Simulation summary

CH2C(O)CHC(CH2)O adsorbed on the Ru(0001) surface precovered with 3.9 × 10^14 CO/cm², A = 1.02 nm² by rev-vdW-DF2 (remark: this method missed its lab check on clean surfaces) -> reaction energy to form it from the gases CH4, H2O and H2 3.76 eV, shift in adsorption energy vs. the clean surface (positive if weaker) 0.12 eV
Ir(cyclo[C(CHCH3)CHCHCHCH])(chd) adsorbed on Ir(211), chd: 1,3-cyclohexadiene by r²SCAN+rVV10//rev-vdW-DF2 (remark: the same calculation in rev-vdW-DF2 missed its lab check) -> ΔE_f (vs. Ir(s), CH4(g), H2(g)) 9.83 eV
substitutional Cl at the O site in low-density amorphous InGaZnO4 (ρ = 5.53 g/cm³), O position with an original first shell of Ga at 1.85 Å, Zn at 1.93 Å and In at 2.14 Å, E_C − E_F = 0, w.r.t. ½Cl2 and ½O2 by HSE (remark: a learned potential made the glass; not checked against measurements; one site in one model; includes a lasting rearrangement of the glass) -> formation energy at charge +1 1.11 eV
Mo(CH2CCH2)Cp(CO)2 adsorbed on Mo(321) by RPBE//rev-vdW-DF2 (remark: the same calculation in rev-vdW-DF2 missed its lab check) -> ΔE_form (ref. Mo(s), CH4(g), H2O(g), H2(g)) 11.43 eV
RhCl(CO) adsorbed on Rh(111) with an I precoverage of 4.0 nm⁻², A = 1.01 nm² by rev-vdW-DF2 (remark: this method missed its lab check on clean surfaces) -> formation energy w.r.t. Rh(s) + CH4(g) + H2O(g) + HCl(g) + H2(g) 0.70 eV, shift in adsorption energy vs. the clean surface (positive if weaker) 0.28 eV